[r²SCAN] Sr2B2O5 (P-1): slope of Eg versus pressure = 58.4 meV/GPa, calculated volume deformation potential of the band gap aV = -3.76 eV, calculated dE_g^dir/d ln V = -4.48 eV, K = 64.4 GPa
[r²SCAN+U] Y3Ga3Cr2O12 (yttrium gallium chromium oxide) (Ia-3d): slope of Eg versus pressure = 10.3 meV/GPa, calculated volume deformation potential of the band gap aV = -1.81 eV, calculated dE_g^dir/d ln V = -1.73 eV, d(log moment)/d(log volume) = 0.12, K = 177 GPa
[r²SCAN+rVV10] C30H28Co2N6O10 (P-1): slope of Eg versus pressure = -9.8 meV/GPa, calculated volume deformation potential of the band gap aV = 0.22 eV, calculated dE_g^dir/d ln V = 0.21 eV, d(log moment)/d(log volume) = -0.03, K = 22.1 GPa
[r²SCAN] HgAu2F8 (mercury gold fluoride) (P4/mcc): slope of Eg versus pressure = 36.1 meV/GPa, calculated volume deformation potential of the band gap aV = -0.82 eV, calculated dE_g^dir/d ln V = -0.82 eV, K = 22.7 GPa
[r²SCAN+rVV10] ordered Mg0.5Zn0.5Te (P-4m2): slope of Eg versus pressure = 78.3 meV/GPa, calculated volume deformation potential of the band gap aV = -3.49 eV, calculated dE_g^dir/d ln V = -3.49 eV, K = 44.6 GPa
[r²SCAN] Na3PaS4 (sodium protactinium sulfide) (Cmmm): slope of Eg versus pressure = 7.0 meV/GPa, calculated volume deformation potential of the band gap aV = -0.26 eV, calculated dE_g^dir/d ln V = -0.66 eV, K = 37.5 GPa
[r²SCAN+rVV10] C4H14Cl2NO8Sm (P2_1) (remark: 4f levels left out): slope of Eg versus pressure = 15.9 meV/GPa, calculated volume deformation potential of the band gap aV = -0.34 eV, calculated dE_g^dir/d ln V = -0.47 eV, K = 21.3 GPa
[r²SCAN] Pr2SiO4Te (Pbcm) (remark: 4f levels left out): slope of Eg versus pressure = 9.4 meV/GPa, calculated volume deformation potential of the band gap aV = -1.06 eV, calculated dE_g^dir/d ln V = -1.06 eV, K = 113 GPa
[r²SCAN] Sn(AsO4)F (Pnma): slope of Eg versus pressure = 47.7 meV/GPa, calculated volume deformation potential of the band gap aV = -1.85 eV, calculated dE_g^dir/d ln V = -1.85 eV, K = 38.8 GPa
[r²SCAN+U] YCr(PO4)2 (P-3m1): slope of Eg versus pressure = 24.8 meV/GPa, calculated volume deformation potential of the band gap aV = -3.44 eV, calculated dE_g^dir/d ln V = -3.50 eV, d(log moment)/d(log volume) = 0.14, K = 139 GPa
[r²SCAN+U] NaMnGe2O6 (C2/c): slope of Eg versus pressure = 44.0 meV/GPa, calculated volume deformation potential of the band gap aV = -3.88 eV, calculated dE_g^dir/d ln V = -3.88 eV, d(log moment)/d(log volume) = 0.11, K = 88.2 GPa
[r²SCAN] ZnGaAlSe4 (I-4): slope of Eg versus pressure = 77.9 meV/GPa, calculated volume deformation potential of the band gap aV = -3.45 eV, calculated dE_g^dir/d ln V = -3.45 eV, K = 44.3 GPa
[r²SCAN] InSbF6 (C2/m): slope of Eg versus pressure = 83.6 meV/GPa, calculated volume deformation potential of the band gap aV = -1.22 eV, calculated dE_g^dir/d ln V = -0.38 eV, K = 14.5 GPa
[r²SCAN+U] NaVO(PO4) (P21/c): slope of Eg versus pressure = -17.7 meV/GPa, calculated volume deformation potential of the band gap aV = 1.68 eV, calculated dE_g^dir/d ln V = 1.56 eV, d(log moment)/d(log volume) = 0.32, K = 94.9 GPa
[r²SCAN+U] CoVO3 (P-1): slope of Eg versus pressure = -9.9 meV/GPa, calculated volume deformation potential of the band gap aV = 1.81 eV, calculated dE_g^dir/d ln V = 2.03 eV, d(log moment)/d(log volume) = 0.20, K = 183 GPa
[r²SCAN+rVV10] C7H17NaO10 (P2_1): slope of Eg versus pressure = -87.8 meV/GPa, calculated volume deformation potential of the band gap aV = 2.10 eV, calculated dE_g^dir/d ln V = 2.07 eV, K = 23.9 GPa